Computed values

ZnCd$_{7}$Te$_{8}$ (F$\bar{4}$3m), (100) facet, half a plane of Cd termination above 4 Te, from the bulk band edges | HSE06 | electron affinity 3.88 eV
kesterite SnZnAg2Te4, Sm substituting for Ag, Wyck. 2c, x/a = 0, y/b = 0.5, z/c = 0.25 | r²SCAN+rVV10 with HSE06 band edges (remark: further charges may be stable; 4f levels left out) | (+2/0) defect level above the top of the valence band 0.56 eV | (+2/0) defect level below the bottom of the conduction band 0.32 eV
K$_{3}$BP$_{2}$ (C2/c), (001) facet, K termination above P | r²SCAN+rVV10 | outward displacement of the outermost K atoms relative to the slab centre -0.14 Å
CoPt3Te8 (C2/m) | r²SCAN+rVV10 | area-normalized exfoliation energy 33.7 meV Å⁻² | energy per atom required to isolate a layer from the bulk 154 meV per atom | exfoliation energy relative to a lower-energy bulk stacking 34.0 meV Å⁻² | monolayer density of states at the Fermi level 0.21 per eV per atom | monolayer WF 5.00 eV